amorphous Mo36Si18N46 / DFT (r2SCAN) (remark: not checked against measurements; a learned potential made the glass) / mean number of N neighbors of a Si atom (within 2.2 Å): 3.3
Al_4 cluster supported on a MoSe$_2$ monolayer, most stable configuration found, no reaction with the surface / r2SCAN+rVV10 (remark: this method missed its lab check) / binding energy per atom relative to isolated adatoms (positive = bound): 0.73 eV / detachment energy of one atom to an isolated adatom: 1.51 eV / E/atom above the bulk metal: 1.63 eV / per-atom atomisation energy of the adsorbed cluster into gas-phase atoms, leaving the clean slab: 2.11 eV / E_2 + E_2 − E$_N$ (adsorbed clusters, N the total number of atoms): 2.14 eV
reaction Rh(MeCp)(chd)* → Rh(chd)* + (MeCp)* on Rh(211) precovered with 11.2 H per nm², 1.78 nm² cell, chd: 1,3-cyclohexadiene / optB88-vdW//rev-vdW-DF2 (remark: the same calculation in rev-vdW-DF2 missed its lab check on clean surfaces' barriers; an adsorbate's ring lies on the surface, and has nearly left its metal) / activation energy (E$_a$) relative to the adsorbed reactant state: 0.13 eV
α-cristobalite SiO2(101) with 4.9 single silanols per nm², band of the symmetric C-H stretch of CH3 bonded to Si (3 modes per cell) at the reacting site before the step O-SiMe3* + SiH2Cl2 → O-SiH2Cl* + SiMe3Cl (earlier: SiMe3(NMe2) binds at O-H and loses NMe2 as HNMe2), 1.6 nm² cell / DFT-PBEsol / average bond length for the stretching mode: 1.104 Å
reaction Al(N(CH3)2)2(acac)* → Al(N(CH3)2)(acac)* + N(CH3)2* on Al-terminated NiAl(100), acac: acetylacetonate / rev-vdW-DF2 (remark: this method missed its lab check) / activation energy (E$_a$) relative to the adsorbed reactant state: 0.58 eV / transition-state energy relative to the gas-phase reactant: -3.53 eV
clean β-Si$_3$N$_4$(10-10) surface, Ga atom (in a molecule with no bond to the surface; bonded to 2 C) of intact adsorbed GaMe3, adsorbed at a surface density of 0.76 × 10¹⁴ per cm² / PBEsol ΔSCF on r2SCAN+rVV10 geometries (remark: its lab check passed, but had no case like this; partly dissociated, with a bond stretched by over 18%; its calibration, in a metal, may not carry over; at best metastable, as a reacted form is lower; less sure, as electrons probably drifted into a level that the hole pulls down; a charge-transfer final state, so the main line may lie higher) / binding energy E$_b$ of the gallium 2p3/2 level with respect to the vacuum level of the surface without adsorbates (calibrated to one measured line): 1125.22 eV
theta-Al$_2$O$_3$, fluorine-hydrogen pair (F$_{\mathrm{O}}$–H$_{\mathrm{i}}$), charge +1, spin 1/2, on the O site with 3 Al at a mean 1.83 Å, about C1 symmetry, nucleus: Al with 3 O at 1.73 to 1.77 Å, 1 F at 1.86 Å and 1 H at 1.98 Å, 1.98 Å from the atom with the most spin / DD-PBE0 on HSE06 geometries (remark: this charge is never the stable one; the isotropic part lacks core polarization) / isotropic hyperfine parameter a for ²⁷Al: 50.4 MHz / ²⁷Al anisotropic hyperfine constant b (A∥ = a + 2b): 10.7 MHz
rhombohedral Bi$_2$Se$_3$ (R-3m), gadolinium-for-bismuth substitution / r2SCAN+rVV10 / nearest-neighbor Gd-Se distance (charge state 0): 2.88 Å / Gd displacement from the ideal lattice site, charge state 0: 0.10 Å
amorphous In-Ga-Zn oxide (In:Ga:Zn = 2:3:1), O atom (bonded to 2 In, 1 Ga and 1 Zn; 3.19 Å from the defect) at an O vacancy (charge +2; the missing O was bonded to 2 In and 2 Zn; nearest metals In at 1.8 Å, Zn at 2.0 Å, Zn at 2.3 Å, In at 3.0 Å and Ga at 3.3 Å) / DFT (r2SCAN) (remark: such values missed their lab check; a learned potential made the glass) / ¹⁷O C_Q: 3.32 MHz / η (EFG): 0.75
surface reaction ZnI$_2$_ads → ZnI_ads + I_ads on single-crystal Mo(110) / rev-vdW-DF2 (remark: this method missed its lab check; a bond is so stretched that an adsorbate may be little more than its pieces) / activation energy (E$_a$) relative to the adsorbed reactant state: 0.03 eV
β-Ga$_2$O$_3$ (C2/m), potassium-for-gallium substitution, Ga site with O coordination number 6 and average bond distance 2.00 Å, supercell moment 1 μB for charge +1, 0 μB for charge 0 / HISS (remark: the same atoms are lower as another defect; the host also self-traps holes; such barriers missed their lab check, and real ones can be far lower) / Marcus-theory energy barrier to hole capture, initial charge 0: 0.02 eV
(110) face of bare copper, ordered monolayer of the phosphonic acid C12H27O3P (R-PO(OH)2 → RPO3H* + ½ H2, R = dodecyl), coverage 3.19 molecules nm⁻², 2 per surface cell / rev-vdW-DF2 (remark: this kind of calculation missed its lab check) / height of the monolayer's topmost atom above that of the uncoated surface, excluding hydrogen atoms: 12.1 Å
hydroxylated monoclinic HfO2(001), with 7.6 bridging OH per nm², then modified (OH replaced by Cl: 1.9 per nm²), recoil ejection of HfCl from the surface, one trajectory at 0 K in a 1.06 nm² cell, HfCl recoiling as a unit along the outward normal with 20.37 eV, with 5 Hf-O bonds to the surface and Hf 2.25 Å under the highest atom, departing fragment: kicked atoms with clinging ligands, less any broken away / r2SCAN molecular dynamics (remark: may be off, as the trajectory didn't conserve energy well) / out-of-plane kinetic energy of the departing fragment at 13.3 fs: 18.08 eV / out-of-plane kinetic energy of the departing fragment at 25.3 fs: 14.99 eV / out-of-plane kinetic energy of the departing fragment at 40.3 fs: 11.53 eV / out-of-plane kinetic energy of the departing fragment at 56.8 fs: 8.87 eV / out-of-plane kinetic energy of the departing fragment at 74.8 fs: 7.10 eV / out-of-plane kinetic energy of the departing fragment at 95.8 fs: 5.70 eV
TaN (P-62m), ruthenium interstitial defect / DFT (r2SCAN) / partial charge on ruthenium from Bader analysis: -1.19 e / atomic magnetic moment of ruthenium: 0 μ_B / Ω$_{rel}$: 21.4 Å³ / nearest Ru–Ta separation: 2.21 Å / nearest Ru–N separation: 2.24 Å
(111) face of bare nickel, ordered monolayer of C6H6O (R-OH → RO* + ½ H2, R = phenyl) / BEEF-vdW on rev-vdW-DF2 geometries (remark: this kind of calculation missed its lab check; at one density or more, a ring has leant over, and binds through its carbons) / optimal packing density among 3.21, 3.85 and 4.81 (lowest energy per molecule): 4.81 molecules/nm²
amorphous indium gallium zinc oxide with an atomic ratio of In:Ga:Zn = 2:1:3, O atom (bonded to 4 Zn; 3.21 Å from the defect) at an O vacancy holding one H (charge -1; as H on metal; the missing O was bonded to 3 In and 1 Zn; nearest metals In at 2.0 Å, In at 2.1 Å, Zn at 2.4 Å, Zn at 3.2 Å and Zn at 3.2 Å) / HSE06 on r2SCAN geometries (remark: such values missed their lab check; a learned potential made the glass; it may ionize in a larger cell; metals trap two of the electrons, and in HSE06 such forms are almost never as stable as charge +1; includes a lasting rearrangement of the glass) / ¹⁷O C_Q: 1.83 MHz
In_Hf defect near the interface between amorphous HfO$_2$ and the amorphous InGaZn$_4$O$_7$ beneath it, layer: amorphous HfO$_2$, distance from interface 1: 2.6 Å, bonded atoms: 7 O / TASK (remark: one site in one model; a metastable level in HSE06; includes a wider rearrangement of the stack; the same calculation in HSE06 missed its lab check) / (0/-1) charge transition level above the VBM of amorphous InGaZn$_4$O$_7$: 0.40 eV
perovskite CaTiO$_3$/CaHfO$_3$ (111) superlattice, 3/1 cation-layer stacking, stress-free, P21/c symmetry, a$_{pc}$ ≤ b$_{pc}$ ≤ c$_{pc}$ / DFT (LDA) (remark: the same calculation in PBEsol on the r2SCAN+rVV10 structure missed its lab check) / optical dielectric constant along the a axis: 5.75 / high-frequency dielectric constant along b: 5.77 / high-frequency dielectric constant along c: 5.77
the reaction Si3H8* → SiH3SiHSiH3* + H* on Co/Si-terminated CoSi(100) precovered with 1.3 iPr-amd per nm², 1.56 nm² cell, iPr-amd: N,N'-diisopropylacetamidinate / RPBE//rev-vdW-DF2 (remark: the clean surface's cell may differ in width; the clean surface's value is doubtful) / TS energy shift, covered minus clean surface, gas-referenced: 0.99 eV
amorphous Ga-Zn-O with Ga:Zn = 1:5, Zn atom (bonded to 4 O; 3.38 Å from the defect) at an O vacancy (charge +2; the missing O was bonded to 2 Ga and 1 Zn; nearest metals Ga at 2.1 Å, Zn at 2.6 Å, Zn at 3.0 Å, Ga at 3.3 Å and Zn at 3.4 Å) / DFT (r2SCAN) (remark: such values missed their lab check; a learned potential made the glass) / nuclear quadrupole coupling constant C_Q of ⁶⁷Zn: 22.8 MHz / η (EFG): 0.81
additional O atom in a-Cu$_{50}$Zr$_{50}$, individual cell, highest-lying saddle on the easiest path for long-range transport, Zr at 1.98, 2.03, 2.05 Å, zero-point vibrational energy omitted / RPBE on rescaled r2SCAN geometries (remark: not checked against measurements; for H in metallic glasses such barriers are mostly above the measured ones; a learned potential made the glass) / E$_a$ per atom for permeation from triplet O$_2$(g): -3.27 eV
polar orthorhombic ZrO$_2$ (space group Pca2_1) with 12.5% of the cations replaced by La and 6.25% by Mo, fully relaxed, one Zr$_{26}$La$_4$Mo$_2$O$_{64}$ SQS, uniform shift-across (SA) switching path through Pbcm, O passing through the cation planes / r2SCAN+rVV10 (remark: this method missed its lab check; real films switch at far lower fields) / ideal coercive field from the steepest point of the switching energy profile, forward: 14.2 MV/cm / intrinsic E$_c$ from the steepest slope of the path (backward): 18.5 MV/cm
wurtzite GaN, silver-for-gallium substitution, charge +1, spin 3/2, about C3v symmetry, nucleus: Ga with 4 N at 1.93 to 1.95 Å, 3.24 Å from the atom with the most spin, mean of 6 alike / hybrid DFT (HSE06) (remark: the isotropic part lacks core polarization) / ⁶⁹Ga isotropic hyperfine coupling: -24.5 MHz / anisotropic part (A∥ − a$_{iso}$)/2 of the ⁶⁹Ga hyperfine interaction: 0.59 MHz
AuAl$_2$ (Fm-3m), freestanding 0.8 nm (100) film, thickness 5 atomic layers, two Al-terminated surfaces, T = 300 K, I ∥ [001] / DFT (r2SCAN) (remark: not checked against measurements) / ballistic Landauer conductance per unit width at μ − E$_F$ = -0.2 eV: 8.87 G₀/nm / ballistic Landauer conductance per unit width at μ − E$_F$ = -0.1 eV: 9.71 G₀/nm / ballistic Landauer conductance per unit width at μ − E$_F$ = +0.1 eV: 9.53 G₀/nm / ballistic Landauer conductance per unit width at μ − E$_F$ = +0.2 eV: 8.72 G₀/nm
intact Ga–O bond close to the Al$_2$O$_3$/Al$_{0.25}$Ga$_{0.75}$N(0001) interface, 0.1 Å into the amorphous Al2O3 from interface 1, the Ga face, (0001), of Al0.25Ga0.75N against Al2O3, total charge 0, reaction: Ga-O + H2 → Ga-H + H-O / HISS (remark: one path at one site in one model; not checked against measurements) / E$_{TS}$ − E$_{IS}$: 0.83 eV / backward barrier: 0.47 eV / total-energy change from initial to final state: 0.36 eV
(10-10) face of wurtzite-phase ZnO, initially adsorbate-free, following hydrogen uptake of 6.0 atoms/nm², reaction 1/2 H2(g) → H(surface), 1.34 nm^2 surface supercell / RPBE//r2SCAN+rVV10 (remark: not checked against measurements) / average reaction energy from zero to this coverage: -0.24 eV
a single Pt adatom on Al(111) under 1.5% of biaxial tension / DFT-PBEsol (remark: the same calculation in r2SCAN+rVV10 missed its lab check on metal adatoms; the adatom is metastable, as it's lower once it enters or rearranges the surface) / atomic adsorption energy with respect to the isolated atom (negative means binding): -6.820 eV
reaction NiCp2* → Ni(Cp)* + (Cp)* on Ni/Si-terminated NiSi(111) precovered with 5.2 CH3 per nm², cell cross-section 1.54 nm^2 / r2SCAN+rVV10//rev-vdW-DF2 (remark: the same calculation in rev-vdW-DF2 missed its lab check on clean surfaces' barriers; a lower path, on which other bonds change too, may exist; DFT didn't follow the whole path; the saddle is mainly another motion than the bond's breaking; the clean surface's value is doubtful) / TS energy shift, covered minus clean surface, gas-referenced: 1.68 eV
dipolar dissociation (DD) channel e⁻ + Mn(SiH₃)(CO)₄ → [SiH₃]⁻ + [Mn(CO)₄]⁺ + e⁻ (gas phase) / ωB97M-V//ωB97X-D3(BJ) (remark: not checked against measurements; far from the other functionals; a ground state's spin is unsure) / thermochemical onset at 0 K: 7.68 eV
N dangling bond (backed by two Ga and one Al) near the interface of Si$_3$N$_4$ on the polar faces of Al$_{0.25}$Ga$_{0.75}$N, 0.8 Å into the Al0.25Ga0.75N from interface 2, the N face, (000-1), of Al0.25Ga0.75N against Si3N4, total charge 0, reaction: N-H + H′2 → N-H′ + HH′ / HISS (remark: one path at one site in one model; not checked against measurements) / total-energy change from initial to final state: 0.00 eV
amorphous indium gallium zinc oxide with an atomic ratio of In:Ga:Zn = 3:1:1, O atom (bonded to 2 In, 1 Ga and 1 Zn at 1.90 to 2.30 Å), quenched, defect-free, sample ID 5 / r2SCAN with semicore states (remark: such values missed their lab check; a learned potential made the glass; the sign means little, as η is near 1) / ¹⁷O C_Q: -2.28 MHz
Ge4Se3S (P-1), N on S's site, an ordered alloy, in the growth that favours it most, with chemical potentials relative to the elements of -1.03 eV for N and -0.6 eV for S / r2SCAN+rVV10 with HSE06 band edges (remark: the defect may not keep this charge in a larger cell; not checked against measurements) / formation energy at the VBM for charge state +1: 2.63 eV